Calculated properties

Sn6 cluster on Ru(0001), adsorption only, no surface reaction
functional: RPBE
remark: the same calculation in r2SCAN+rVV10 missed its lab check
energy of the heaped or upright form less the flat-lying form: 1.27 eV

Cu(PH₃) + Cl⁻ channel of DEA to gaseous CuCl(PH₃)
functional: PBE0-D3(BJ)//ωB97X-D3(BJ)
remark: not checked against measurements
thermochemical threshold energy at 0 K: 1.38 eV

the gas-phase reaction InMe2(O2CH) → InMe2 + O2CH
functional: a collision-limit estimate on PBE0-D3(BJ)
remark: not checked against measurements
log10 of an upper bound on the high-pressure rate constant in s⁻¹ (200 °C): -27.9
log10 of an upper bound on the high-pressure rate constant in s⁻¹ (300 °C): -19.6
log10 of an upper bound on the high-pressure rate constant in s⁻¹ (400 °C): -13.8

Σ59 (553)[1-10] symmetric tilt grain boundary in bcc Mo
functional: PBEsol
remark: not checked against measurements
work of separation: 4.72 J/m²

Zn_Ir defect 3.8 Å below the Ir(100) surface
functional: BEEF-vdW on rescaled rev-vdW-DF2 geometries
remark: the same calculation in rev-vdW-DF2 missed its lab check on pure metals; the real surface reconstructs, unlike this one
substitution energy (Zn taken from solid Zn, Ir returned to solid Ir): 0.01 eV

bare W(110) surface relative to amorphous HfO₂ with 6.7 OH nm⁻², initial uptake of WCl5 with no inhibitor, precursor partial pressure 10 Pa
functional: transition-state theory on optB88-vdW//r²SCAN+rVV10 (no better than guessing on published processes)
remark: r2SCAN+rVV10 missed its lab check on sticking probabilities; first steps on ideal surfaces, not a film's selectivity; one patch of a glass that a learned potential made; this approach missed its lab check on selectivity; uptake on HfO2 may be too high; uptake on W(110) may be too high
log10 of the uptake rate on W(110) over that on HfO2 (250 °C): 0.0
log10 of the uptake rate on W(110) over that on HfO2 (400 °C): 0.0
log10 of the uptake rate on W(110) over that on HfO2 (550 °C): 0.0

ligand-exchange pathway from MoI₄ + Si₂H₆ to MoHI₃ + SiH₃SiH₂I in the gas phase
functional: ωB97M-V//ωB97X-D3(BJ) (ωB97X-V for some structures)
remark: not checked against measurements
activation enthalpy at 298 K (from separated reactants, triplet path): 70.8 kJ/mol

gas-phase reaction Si(iBu)(OMe)3 → Si(OMe)3 + iBu
functional: a collision-limit estimate on ωB97M-V//PBE0-D3(BJ)
remark: not checked against measurements
log10 of an upper bound on the high-pressure rate constant in s⁻¹ (200 °C): -23.7
log10 of an upper bound on the high-pressure rate constant in s⁻¹ (300 °C): -16.0
log10 of an upper bound on the high-pressure rate constant in s⁻¹ (400 °C): -10.5

SiO₂/Si(001), Si dangling bond (backed by three Si, a model of the Pb1 centre) with added O near the interface, z = 0.7 Å into Si, with z = 0 at interface 2
functional: HSE06
remark: one site in one model
net spin moment (charge state -1): 0.00 μB
length of the O atom's shortest bond, to Si (charge state -1): 1.551 Å
intrinsic atomic orbital (IAO) charge of the O atom (charge state -1): -0.99 e

low-density a-InGaZnO₄ containing one V_O, ρ = 5.53 g cm⁻³, 3-site average, 3 In + 1 Ga around O
functional: HSE06
remark: a learned potential made the glass; not checked against measurements
lowest single-hop barrier (charge +2, the vacancy moves): 0.61 eV

Cu₂O(100) slab with 5.6 bridge-bonded OH per nm² (native Cu oxide model), tricarbonyl(trimethylenemethane)ruthenium adsorbed on a full inhibitor layer of (dimethylamino)trimethylsilane (bound by SiMe3(NMe2) + H* → SiC3H9* + C2H7N; 2.8 per nm²), 1.43 nm² periodic slab model
functional: r²SCAN+rVV10
shortest distance from the molecule's C to an inhibitor's H: 2.80 Å
height of the precursor's Ru above the undisturbed layer's top heavy atom: 3.8 Å
net Bader charge of the adsorbed molecule: -0.02 e

dissociation of adsorbed CHCHCHCHCHC into adsorbed CHCCHCHCHC and adsorbed H on the Ru/Si-terminated (110) surface of CsCl-type RuSi
functional: optB88-vdW//rev-vdW-DF2
remark: not checked against measurements
reaction energy (each species adsorbed separately): 0.09 eV